Simulation summary

compound & symmetry & method & bulk modulus K [GPa] \\
\hline
BaSb₂F₁₂ & P-1 & r²SCAN+rVV10 & 28 \\
HfTaNb₂C₃N & P4/mmm & r2SCAN & 296 \\
Fe2Co3NiAlSi & R3m & r2SCAN & 194 \\
Co₂Be₂Si & I4/mmm & PBEsol & 211 \\
LiAl3B8 & P6/mmm & r2SCAN & 187 \\
B2 NiGa & Pm-3m & r2SCAN & 178 \\
TiAl₇ & P4/nmm & r2SCAN & 103 \\
Cs2RbBiTe3 & Pnma & r²SCAN+rVV10 & 12 \\
PbPtSe3 & R-3 & r²SCAN+rVV10 & 51 \\
ZnGa₂SnN₄ & P-42m & r2SCAN & 175 \\
TiV2C3 & Immm & r2SCAN & 302 \\
Ti₂MoCu & P4/mmm & r2SCAN & 152 \\